Computed values

crystal; system; functional; remark; result
interstitial H near the interface of SiO2 on GaN(1-100); 0.1 Å into the amorphous SiO2 from interface 1, bonded to 1 O at charge +1, bonded to 1 Si at charge -1; r2SCAN; "one site in one model; one charge is only metastable; the H stays a proton, with its electrons on the stack's own atoms; its depth differs with its charge; the same calculation in HSE06 missed its lab check"; thermodynamic charge-state transition energy (+1/0) from the valence band top of GaN 2.82 eV
Si on Ga's site with added H near the interface of Al2O3 on GaN(0001); 6.1 Å deep in GaN, interface 1, Ga-face (0001) GaN/Al₂O₃; TASK; "one site in one model; the passivant doesn't stay bonded at the defect; the same calculation in HSE06 missed its lab check"; thermodynamic charge-state transition energy (+2/0) from the valence band top of GaN 1.98 eV
interstitial O near the interface of Al2SiO5 on GaN(0001); 1.3 Å into the amorphous Al2SiO5 from interface 2, the N face, (000-1), of GaN against Al2SiO5, bonded to 2 Al + 1 Si at charge +2, bonded to 3 Al at charge -2; TASK; "one site in one model; one charge is only metastable; the glass itself may hold the carrier; the defect moves or rebonds away from this site; the same calculation in HSE06 missed its lab check"; "thermodynamic charge-state transition energy (+2/+1) from the valence band top of GaN -0.91 eV; thermodynamic charge-state transition energy (+1/0) from the valence band top of GaN -0.35 eV"
an N dangling bond (backed by three Ga) with added F near the interface of Si3N4 on the polar faces of GaN; 1.0 Å into the GaN from interface 2, the N face, (000-1), of GaN against Si3N4; HISS; "one site in one model; a lower structure may be missing; the passivant doesn't stay bonded at the defect; the defect moves or rebonds away from this site; its depth differs with its charge; the same calculation in HSE06 missed its lab check"; thermodynamic charge-state transition energy (-1/-2) from the valence band top of GaN 2.32 eV
V_Ga near the interface of pseudomorphic Al₀.₅Ga₀.₅N on GaN(0001); depth 1.6 Å in Al₀.₅Ga₀.₅N from interface 1, GaN Ga-face (0001) contacting Al₀.₅Ga₀.₅N, bonded to 4 N; HISS; "one site in one model; a metastable level in HSE06; the defect moves or rebonds away from this site; the same calculation in HSE06 missed its lab check"; thermodynamic charge-state transition energy (+3/+2) from the valence band top of GaN 1.28 eV